DFT results

We ran PBE+D3(BJ) on a sheet of Hf2TiSnS8 in Cm (1 layer) and found that its hole conductivity effective mass (directional harmonic mean) is 0.372 mₑ.